Calculations on O$_\text{F}$ in ZnReF$_{6}$ [No. 148] (4.17% O-doped) with r2SCAN yield a net spin moment of the cell of 9 μB and a largest spin moment on one atom of 1.783 μB.
Calculations on a neutral Al vacancy (V$_{Al}$) (site 3 of 4) in ordered In$_{0.25}$Ga$_{0.25}$Al$_{0.5}$N [Pm] (32-atom simulation cell) with EV93 (remark: doubtful: the cell, or its vacuum, may be too small for this result) yield a net spin moment of the cell of 0.998 μB and a largest spin moment on one atom of 0.441 μB.
Calculations on Re$_\text{Cd}$ in Cu$_{2}$CdGeTe$_{4}$ [No. 121] (1 of 4 replaced) with r2SCAN yield a net spin moment of the cell of 1.086 μB.
With r2SCAN, we obtain for S substituting for O (site 3 of 4) in K6CuSi2O8 [P-1] (6.25% S) a net spin moment of the cell of 2 μB and a largest spin moment on one atom of 0.606 μB.
Calculations on O$_\text{i}^{0}$ in Fe$_{3}$Co [No. 139] (supercell size: 32 atoms) with HSE06 yield a net spin moment of the cell of 83.32 μB and a largest spin moment on one atom of 3.136 μB.
With LDA+U, we obtain for Bi$_\text{Sr}$ (12-fold site) in Ruddlesden–Popper Sr$_{3}$Ti$_{2}$O$_{7}$ [No. 139] (1 of 6 replaced) (remark: doubtful) a net spin moment of the cell of 0.284 μB and a largest spin moment on one atom of 0.069 μB.
Calculations on Li substituting for Zn (next to 4 S) in Mg2Zn2S3Se [R3m] (1 in 8) with PBEsol (remark: doubtful: the moment doesn't fit the electron count, so bands are partly filled on this k-mesh) yield a net spin moment of the cell of 0.552 μB and a largest spin moment on one atom of 0.048 μB.
With PBEsol, we obtain for a neutral Ca vacancy in BaCa2As2O8 [R-3] (26-atom cell) a net spin moment of the cell of 1.997 μB and a largest spin moment on one atom of 0.249 μB.
Calculations on Ge$_\text{V}$ in Ba$_{3}$V$_{2}$O$_{8}$ [No. 166] (1 of 8 replaced) with vdW-DF-cx yield a net spin moment of the cell of 1 μB and a largest spin moment on one atom of 0.379 μB.
With r2SCAN+rVV10, we obtain for v$_\text{F}^{0}$ in VOF [No. 92] (supercell size: 24 atoms) a net spin moment of the cell of 17 μB and a largest spin moment on one atom of 1.745 μB.
Calculations on Ga substituting for Be in Be3ZnTe4 [P-43m] (1 in 12) with DD-r2SCANH (remark: doubtful) yield a net spin moment of the cell of 0.500 μB and a largest spin moment on one atom of 0.126 μB.
Calculations on Mo$_\text{V}$ in a sheet of VSe$_{5}$ (1 of 6 replaced) with HISS yield a net spin moment of the cell of 5.49 μB and a largest spin moment on one atom of 1.607 μB.
Calculations on Bi$_\text{S}$ in GdSF [No. 129] (1 of 8 replaced) with BEEF-vdW (remark: doubtful) yield a net spin moment of the cell of 56.56 μB and a largest spin moment on one atom of 6.791 μB.
Calculations on Sb$_\text{Cu}$ in cuprite (Cu$_{2}$O) (1 of 16 replaced) with LDA+U (remark: doubtful: the moment doesn't fit the electron count, so bands are partly filled on this k-mesh) yield a net spin moment of the cell of 1.855 μB and a largest spin moment on one atom of 0.308 μB.
Calculations on a neutral Mn interstitial in stannite-type CuMn2InSe4 [I-42m] (32-atom cell) with r2SCAN yield a net spin moment of the cell of 5 μB and a largest spin moment on one atom of 4.365 μB.
Calculations on Co$_\text{Si}$ in scheelite-type ZrSiO$_{4}$ (1 of 4 replaced) with PBEsol+SOC yield a net spin moment of the cell of 4.963 μB, a largest spin moment on one atom of 3.012 μB and a largest orbital moment on one atom, in size of 0.039 μB.
Calculations on Hg$_\text{Au}$ in FrAuSe [No. 63] (12.5% Hg-doped) with TM yield a net spin moment of the cell of 1 μB and a largest spin moment on one atom of 0.197 μB.
With PBEsol, we obtain for Ti$_\text{Al}^{0}$ in L21 TiMn$_{2}$Al (supercell size: 32 atoms) (remark: doubtful) a net spin moment of the cell of 22.51 μB.
With r2SCAN+D3(BJ), we obtain for Si$_\text{P}$ in PNO [No. 24] (1 of 12 replaced) a net spin moment of the cell of 1 μB and a largest spin moment on one atom of 0.258 μB.
Calculations on Pb substituting for Ba in BaOsF6 [R-3m] (1 in 4) with r2SCAN yield a net spin moment of the cell of 8 μB and a largest spin moment on one atom of 1.212 μB.
Calculations on neutral antisite Cu on the Sr sublattice in CuSr2B2O6 [P2_1/c, monoclinic] (44-atom cell) with r2SCAN yield a net spin moment of the cell of 5 μB and a largest spin moment on one atom of 0.670 μB.
With r2SCAN+rVV10, we obtain for Zn substituting for Al in Al2O3 [Pbcn] (1 in 16) (remark: doubtful: the cell isn't fully relaxed) a net spin moment of the cell of 1 μB and a largest spin moment on one atom of 0.204 μB.
With AK13, we obtain for F$_\text{i}^{0}$ in CrAuF$_{6}$ [No. 148] (supercell size: 32 atoms) (remark: doubtful: the moment doesn't fit the electron count, so bands are partly filled on this k-mesh) a net spin moment of the cell of 7.237 μB and a largest spin moment on one atom of 2.724 μB.
With optB86b-vdW, we obtain for Cd substituting for B in Ba2MgB2O6 [R-3m] (1 in 8) a net spin moment of the cell of 1 μB and a largest spin moment on one atom of 0.169 μB.
Calculations on Sb$_\text{Te}$ in KAuTe [No. 194] (1 of 8 replaced) with PBEsol0 (remark: doubtful) yield a net spin moment of the cell of 0.000 μB and a largest spin moment on one atom of 0.000 μB.
With r2SCAN+rVV10, we obtain for a neutral Cd vacancy in CdNiC2O6 [R-3] (40-atom cell) a net spin moment of the cell of 6 μB and a largest spin moment on one atom of 1.665 μB.
With PBEsol, we obtain for Cd$_\text{La}$ in rhombohedral LaGaO$_{3}$ [No. 167] (1 of 8 replaced) (remark: doubtful) a net spin moment of the cell of 0.270 μB and a largest spin moment on one atom of 0.021 μB.
Calculations on a neutral H interstitial in ZrTiSnS6 [P3m1] (36-atom cell) with r2SCAN+D3(BJ) (remark: doubtful: the moment doesn't fit the electron count, so bands are partly filled on this k-mesh) yield a net spin moment of the cell of 0.572 μB and a largest spin moment on one atom of 0.100 μB.
With r2SCAN, we obtain for neutral antisite Al on the W sublattice in WMnAl2O8 [Cmmm, orthorhombic] (48-atom cell) a net spin moment of the cell of 9.069 μB and a largest spin moment on one atom of 2.554 μB.
With r2SCAN, we obtain for V$_\text{N}^{0}$ (site 1 of 5) in AlN [No. 160] (supercell size: 70 atoms) a net spin moment of the cell of 1 μB and a largest spin moment on one atom of 0.070 μB.
Calculations on a neutral F interstitial in SrRhF6 [R-3m] (24-atom cell) with HISS yield a net spin moment of the cell of 2 μB and a largest spin moment on one atom of 0.708 μB.
With WC, we obtain for As substituting for Si in orthorhombic ZnSiN2 [Pna21] (1 in 8) a net spin moment of the cell of 0.981 μB and a largest spin moment on one atom of 0.245 μB.